Calculated properties

[r2SCAN] Mg at the fcc Cu Σ13(431)[-111] STGB, substitutional at Cu site, 1.02 solute atoms/nm²: shortest Mg-Cu distance = 2.59 Å, Bader charge of the Mg solute = 1.59 e, expansion normal to the boundary, relative to the clean one = 0.05 Å